Simulation summary

[MGGAC] Hf-Fe compound Hf4Fe [I4/m], (100) facet, 11.5 Å film: density of states within about 0.2 eV of the Fermi level = 0.842 states/eV per atom, spin polarisation near the Fermi level = -0.78 %, largest spin moment on one atom = 1.328 μB
[BLYP] CuO2Br, film with its surfaces parallel to the (11-20) planes, about 9 Å thick (on the ordered crystal's own axes), with Ni for the outermost Cu: density of states within about 0.2 eV of the Fermi level = 0.670 states/eV per atom, spin polarisation near the Fermi level = -3.97 %, largest spin moment on one atom = 0.842 μB